When Pd2Au3 in Cmcm (spin-orbit: if heavy) is calculated with the Boltzmann equation for a metal (r2SCAN, scaled by Ziman's formula, with PBEsol's spin-orbit correction), the Ziman resistivity ρ$_e$-ph at T = 77 K is 0.64 uOhm cm.
When ScHf2N3 in P-3m1 (spin-orbit: if heavy) is calculated with the Boltzmann equation for a metal (r2SCAN, scaled by Ziman's formula, with PBEsol's spin-orbit correction), the Ziman resistivity ρ$_e$-ph at T = 77 K is 1.58 uOhm cm.
We ran the Boltzmann equation for a metal (r2SCAN, scaled by Ziman's formula, with PBEsol's spin-orbit correction) on hexagonal hafnium diboride (spin-orbit: if heavy) and found that its Ziman resistivity ρ$_e$-ph at T = 77 K is 0.46 uOhm cm.
We ran the Boltzmann equation for a metal (r2SCAN, scaled by Ziman's formula, with PBEsol's spin-orbit correction) on Ta$_2$Mo$_4$C$_3$N$_3$ in P$\bar{6}$2m (spin-orbit: if heavy) and found that its Ziman resistivity ρ$_e$-ph at T = 77 K is 0.84 uOhm cm.
We ran the Boltzmann equation for a metal (r2SCAN, scaled by Ziman's formula, with PBEsol's spin-orbit correction) on Ta3Re in P4/mmm (spin-orbit: if heavy) and found that its Ziman resistivity ρ$_e$-ph at T = 77 K is 1.32 uOhm cm.
We ran the Boltzmann equation for a metal (r2SCAN, scaled by Ziman's formula, with PBEsol's spin-orbit correction) on TaZn2Al in P4/mmm (spin-orbit: if heavy) and found that its Ziman resistivity ρ$_e$-ph at T = 77 K is 0.95 uOhm cm.
When Ta$_3$Os in P4/mmm (spin-orbit: if heavy) is calculated with the Boltzmann equation for a metal (r2SCAN, scaled by Ziman's formula, with PBEsol's spin-orbit correction), the Ziman resistivity ρ$_e$-ph at T = 77 K is 1.20 uOhm cm.
We ran the Boltzmann equation for a metal (r2SCAN, scaled by Ziman's formula, with PBEsol's spin-orbit correction) on TaMoN in P4/nmm and found that its Ziman resistivity ρ$_e$-ph at T = 77 K is 1.73 uOhm cm.
We ran the Boltzmann equation for a metal (r2SCAN, scaled by Ziman's formula, with PBEsol's spin-orbit correction) on Pd$_3$AuSb$_6$Te$_2$ in R$\bar{3}$ and found that its Ziman resistivity ρ$_e$-ph at T = 77 K is 9.15 uOhm cm.
When WMoB$_4$ in Pmmn (spin-orbit: if heavy) is calculated with the Boltzmann equation for a metal (r2SCAN, scaled by Ziman's formula, with PBEsol's spin-orbit correction), the Ziman resistivity ρ$_e$-ph at T = 77 K is 1.17 uOhm cm.
When ScHfZrN$_3$ in P3m1 (spin-orbit: if heavy) is calculated with the Boltzmann equation for a metal (r2SCAN, scaled by Ziman's formula, with PBEsol's spin-orbit correction), the Ziman resistivity ρ$_e$-ph at T = 77 K is 1.57 uOhm cm.